gaseous TeMeBr, name: bromo(methyl)tellurium; CCSD(T)//ωB97X-D3(BJ) (remark: not checked against measurements); vertical IP 8.26 eV; adiabatic IE 8.24 eV; EA (vertical) 0.50 eV; electron affinity E(optimized neutral) − E(optimized anion) 1.58 eV; E(neutral) − E(anion) at the anion's equilibrium geometry 2.38 eV
gaseous SiMe3(OtBu), name: (tert-butoxy)trimethylsilane; B2GP-PLYP-D3(BJ)//ωB97X-D3(BJ) (remark: not checked against measurements); vertical IP 9.62 eV; adiabatic IE 8.95 eV
gaseous POCl2, name: dichlorooxophosphorus; ωB97M-V//ωB97X-D3(BJ) (remark: not checked against measurements); vertical IP 10.04 eV; adiabatic IE 8.83 eV; EA (vertical) 2.67 eV; electron affinity E(optimized neutral) − E(optimized anion) 3.72 eV; E(neutral) − E(anion) at the anion's equilibrium geometry 4.38 eV
gaseous SiF2(NEtMe), name: (ethylmethylamido)difluorosilicon; PBE0-D3(BJ)//ωB97X-D3(BJ) (remark: not checked against measurements); vertical IP 8.13 eV; adiabatic IE 7.11 eV; EA (vertical) 0.78 eV; electron affinity E(optimized neutral) − E(optimized anion) 1.65 eV; E(neutral) − E(anion) at the anion's equilibrium geometry 2.53 eV
gaseous MgH(OH), name: hydrido(hydroxo)magnesium; ωB97M-V//ωB97X-D3(BJ) (remark: not checked against measurements); vertical IP 10.68 eV; adiabatic ionization energy (rearranged cation) 7.32 eV; electron affinity E(optimized neutral) − E(optimized anion) 0.05 eV; E(neutral) − E(anion) at the anion's equilibrium geometry 0.55 eV
gaseous WOCl4(AsH3), name: (arsine)tetrachlorooxotungsten; PBE0-D3(BJ)//ωB97X-D3(BJ) (remark: not checked against measurements); vertical IP 10.12 eV; EA (vertical) 3.15 eV; electron affinity E(optimized neutral) − E(optimized anion) 3.39 eV; E(neutral) − E(anion) at the anion's equilibrium geometry 3.60 eV
gaseous SiCl2(OH)2, name: dichlorodihydroxysilane; r2SCAN-D4//ωB97X-D3(BJ) (remark: not checked against measurements); vertical IP 11.00 eV; adiabatic IE 10.74 eV; electron affinity E(optimized neutral) − E(optimized anion) 0.31 eV; E(neutral) − E(anion) at the anion's equilibrium geometry 2.83 eV
gaseous SnF3Br, name: bromotrifluorotin; r2SCAN-D4//ωB97X-D3(BJ) (remark: not checked against measurements); vertical IP 12.12 eV; adiabatic IE 11.58 eV; EA (vertical) 1.46 eV; electron affinity E(optimized neutral) − E(optimized anion) 2.67 eV; E(neutral) − E(anion) at the anion's equilibrium geometry 3.80 eV
gaseous SiMe(OMe)2, name: dimethoxo(methyl)silicon; r2SCAN-D4//ωB97X-D3(BJ) (remark: not checked against measurements); vertical IP 7.42 eV; adiabatic IE 6.05 eV; EA (vertical) 0.30 eV; electron affinity E(optimized neutral) − E(optimized anion) 0.95 eV; E(neutral) − E(anion) at the anion's equilibrium geometry 1.69 eV
gaseous NiCp(OH), name: (cyclopentadienyl)(hydroxo)nickel; PBE0-D3(BJ)//ωB97X-D3(BJ) (remark: not checked against measurements); vertical IP 8.34 eV; adiabatic IE 8.09 eV
gaseous RuF6, name: ruthenium hexafluoride; r2SCAN-D4//ωB97X-D3(BJ) (remark: not checked against measurements; the double hybrid and the other functionals disagree); vertical IP 12.56 eV
gaseous CrO2H(OiPr), name: hydrido(isopropoxo)dioxochromium; B2GP-PLYP-D3(BJ)//ωB97X-D3(BJ) (remark: not checked against measurements; the double hybrid and the other functionals disagree; spin-contaminated; an electronic state is unsure); vertical IP 14.31 eV
gaseous V(SiH3)Cl3, name: trichloro(silyl)vanadium; r2SCAN-D4//ωB97X-D3(BJ) (remark: not checked against measurements); vertical IP 8.49 eV; adiabatic ionization energy (rearranged cation) 7.73 eV; EA (vertical) 2.66 eV; electron affinity E(optimized neutral) − E(optimized anion) 3.30 eV; E(neutral) − E(anion) at the anion's equilibrium geometry 3.63 eV
gaseous W(PH3), name: (phosphine)tungsten; r2SCAN-D4//ωB97X-D3(BJ) (remark: not checked against measurements; includes a large, rough spin-orbit shift; a ground state's spin is unsure; the neutral has a lower form); vertical IP 5.87 eV; adiabatic IE 5.87 eV
gaseous YCl2Br, name: bromodichloroyttrium; r2SCAN-D4//ωB97X-D3(BJ) (remark: not checked against measurements); vertical IP 10.33 eV; adiabatic IE 9.96 eV; EA (vertical) 1.54 eV; electron affinity E(optimized neutral) − E(optimized anion) 1.64 eV; E(neutral) − E(anion) at the anion's equilibrium geometry 1.76 eV
gaseous Nb(OH)2, name: dihydroxoniobium; CCSD(T)//ωB97X-D3(BJ) (remark: not checked against measurements); vertical IP 7.22 eV; adiabatic IE 7.17 eV
gaseous SnCl3I, name: trichloroiodotin; PBE0-D3(BJ)//ωB97X-D3(BJ) (remark: not checked against measurements); vertical IP 10.31 eV; adiabatic IE 9.84 eV; electron affinity E(optimized neutral) − E(optimized anion) 2.67 eV
gaseous AlMe(Me-amd), name: (N,N'-dimethylacetamidinato)(methyl)aluminium; PBE0-D3(BJ)//ωB97X-D3(BJ) (remark: not checked against measurements); vertical IP 6.03 eV; adiabatic IE 4.98 eV; EA (vertical) -0.03 eV; electron affinity E(optimized neutral) − E(optimized anion) 0.28 eV; E(neutral) − E(anion) at the anion's equilibrium geometry 0.65 eV
gaseous BMe2(OiPr), name: isopropoxydimethylborane; PBE0-D3(BJ)//ωB97X-D3(BJ) (remark: not checked against measurements); vertical IP 9.87 eV; adiabatic IE 9.17 eV
gaseous SnMe(NMe2), name: (dimethylamido)(methyl)tin; ωB97M-V//ωB97X-D3(BJ) (remark: not checked against measurements); vertical IP 8.05 eV; adiabatic IE 7.50 eV; EA (vertical) 0.22 eV; electron affinity E(optimized neutral) − E(optimized anion) 0.44 eV; E(neutral) − E(anion) at the anion's equilibrium geometry 0.68 eV
gaseous WO2Br2, name: dibromodioxotungsten; ωB97M-V//ωB97X-D3(BJ) (remark: not checked against measurements); vertical IP 11.46 eV; adiabatic IE 11.29 eV; EA (vertical) 1.90 eV; electron affinity E(optimized neutral) − E(optimized anion) 2.44 eV; E(neutral) − E(anion) at the anion's equilibrium geometry 3.05 eV
gaseous IrCl2(NH2), name: amidodichloroiridium; B2GP-PLYP-D3(BJ)//ωB97X-D3(BJ) (remark: not checked against measurements); vertical IP 8.62 eV; adiabatic IE 8.56 eV; EA (vertical) 1.51 eV; electron affinity E(optimized neutral) − E(optimized anion) 2.22 eV; E(neutral) − E(anion) at the anion's equilibrium geometry 2.76 eV
gaseous SnCl(OEt), name: chloro(ethoxo)tin; PBE0-D3(BJ)//ωB97X-D3(BJ) (remark: not checked against measurements); vertical IP 9.60 eV; adiabatic IE 9.04 eV; EA (vertical) 0.85 eV; electron affinity E(optimized neutral) − E(optimized anion) 1.10 eV; E(neutral) − E(anion) at the anion's equilibrium geometry 1.26 eV
gaseous Rh(OAc)3, name: tris(acetato)rhodium; B2GP-PLYP-D3(BJ)//ωB97X-D3(BJ) (remark: not checked against measurements); vertical IP 8.75 eV; adiabatic IE 8.61 eV; EA (vertical) 0.27 eV; electron affinity E(optimized neutral) − E(optimized anion) 1.93 eV; E(neutral) − E(anion) at the anion's equilibrium geometry 3.74 eV
gaseous SeMe, name: methylselenium; B2GP-PLYP-D3(BJ)//ωB97X-D3(BJ) (remark: not checked against measurements); vertical IP 8.83 eV; adiabatic IE 8.81 eV; EA (vertical) 1.63 eV; electron affinity E(optimized neutral) − E(optimized anion) 1.65 eV; E(neutral) − E(anion) at the anion's equilibrium geometry 1.69 eV
gaseous CuBr2, name: copper dibromide; CCSD(T)//ωB97X-D3(BJ); vertical IP 10.00 eV
gaseous LaOF, name: fluorooxolanthanum; ωB97M-V//ωB97X-D3(BJ) (remark: not checked against measurements); vertical IP 8.81 eV; adiabatic IE 8.44 eV; EA (vertical) 0.73 eV
gaseous ZrCl(OMe)3, name: chlorotrimethoxozirconium; ωB97M-V//ωB97X-D3(BJ) (remark: not checked against measurements); vertical IP 10.21 eV; adiabatic IE 9.46 eV
gaseous BMe2, name: dimethylboron; B2GP-PLYP-D3(BJ)//ωB97X-D3(BJ) (remark: not checked against measurements); vertical IP 7.27 eV; electron affinity E(optimized neutral) − E(optimized anion) -0.04 eV; E(neutral) − E(anion) at the anion's equilibrium geometry 0.19 eV
gaseous SnCl2(CO), name: carbonyldichlorotin; ωB97M-V//ωB97X-D3(BJ) (remark: not checked against measurements); vertical IP 9.87 eV; adiabatic IE 9.45 eV; EA (vertical) 0.76 eV; adiabatic electron affinity (anion is a weakly bound complex of fragments) 1.53 eV; vertical photodetachment energy of the anion (loosely associated fragments) 1.81 eV
gaseous InMe2(PH3), name: dimethyl(phosphine)indium; B2GP-PLYP-D3(BJ)//ωB97X-D3(BJ) (remark: not checked against measurements); vertical IP 6.08 eV; adiabatic IE 5.19 eV; EA (vertical) 0.54 eV; adiabatic electron affinity (anion is a weakly bound complex of fragments) 1.10 eV; vertical photodetachment energy of the anion (loosely associated fragments) 1.55 eV
gaseous InHCl, name: chlorohydridoindium; ωB97M-V//ωB97X-D3(BJ) (remark: not checked against measurements); vertical IP 8.42 eV; adiabatic IE 7.35 eV; EA (vertical) 1.70 eV; electron affinity E(optimized neutral) − E(optimized anion) 2.19 eV; E(neutral) − E(anion) at the anion's equilibrium geometry 2.51 eV